Simulation summary

## K3As2Br9 [P-3m1]
r2SCAN+rVV10 results
electron mass (in the ab plane): 0.32 m_e
electron mass (along c): 0.39 m_e